Computed values

Compound; Symmetry; Method; dNN(Cu–Al) [angstrom]; dNN(Ga–Al) [angstrom]; dNN(Y–Al) [angstrom]
Y2Cu3GaAl4; No. 115; DFT-r2SCAN; 2.35; 2.52; 3.13